{"formula": "amorphous In-Ga-Zn oxide (In:Ga:Zn = 5:1:3)", "case": "In atom (bonded to 5 O; 3.76 Å from the defect) at interstitial H (charge -1; as H on metal; nearest metals In at 1.8 Å, In at 2.3 Å, In at 2.4 Å, Zn at 2.7 Å and In at 3.4 Å)", "xc": "LAK on r2SCAN geometries", "remark": "such values missed their lab check, which had only other elements; a learned potential made the glass; usually not the lowest form at this charge; includes a lasting rearrangement of the glass; the sign means little, as η is near 1", "C_Q(¹¹⁵In) [MHz]": 243}
{"formula": "amorphous indium-gallium oxide (2:1 In:Ga)", "case": "In atom (bonded to 5 O and 1 H; to 6 O without the defect; 1.99 Å from the defect) at interstitial H (charge -1; as H on metal; nearest metals In at 1.9 Å, In at 2.0 Å, In at 2.4 Å, Ga at 2.7 Å and Ga at 3.2 Å)", "xc": "r2SCAN", "remark": "such values missed their lab check, which had only other elements; a learned potential made the glass; usually not the lowest form at this charge", "C_Q(¹¹⁵In) [MHz]": 209, "asymmetry parameter η of the electric field gradient tensor": 0.45}